Simulation summary

## RhPd2In3 (P4/mmm)
SG4 results
ΔEf: -0.50 eV per atom

## TiNbWAl (P4mm)
HSE06 results
θD from the mean sound velocity: 378.5 K

## Pd2InF8 (C2/m), +0.5% uniaxial strain along [010]
LDA results
electronic DOS in a window of about ±0.4 eV centered on the Fermi energy: 0.259 states/eV per atom
strain-induced change in total energy: 0.126 meV per atom
uniaxial stress (tension positive): 0.594 GPa

## TiAgAl (P6₃/mmc), in the unit cell of TiPdAl
HISS results
lowest optical phonon frequency at Γ (imaginary shown as negative): 78.39 cm-1

## Z-phase TaCrN (P4/nmm)
MACE-MPA-0 (machine-learned potential) results
C44: 108.1 GPa
isotropic Poisson ratio (VRH): 0.301
longitudinal sound velocity vl (polycrystalline): 5.929 km s⁻¹
transverse elastic wave velocity in the polycrystal: 3.161 km s⁻¹
θD from the mean sound velocity: 470.5 K

## RbTlSb₂S₄ (C2)
SG4 results
ΔEf: -0.46 eV per atom

## LaAl (Pm3̄m)
GAM results
electronic DOS in a window of about ±0.2 eV centered on the Fermi energy: 0.328 states/eV per atom
Fermi velocity averaged over the Fermi surface: 4.812 10⁵ m/s

## CaY2SnO6 (R3)
SevenNet-0 (machine-learned potential) results
ΔEf: -2.91 eV per atom

## CdSb₂ (I4₁22)
PET-OMat-S (machine-learned potential) results
ΔEf: 0.00 eV per atom

## Ba2SeTe (R-3m), on the lattice of Pb2SeTe
HSEsol results
computed energy gap: 1.61 eV

## AuGaSn (F4̄3m), in the unit cell of NiGaSn
HSE06 results
electronic DOS in a window of about ±0.2 eV centered on the Fermi energy: 0.198 states/eV per atom
Fermi velocity averaged over the Fermi surface: 12.90 10⁵ m/s

## Mg₂Zn₂Se₃S (C2)
GW (G0W0 from r2SCAN) results
computed energy gap: 3.69 eV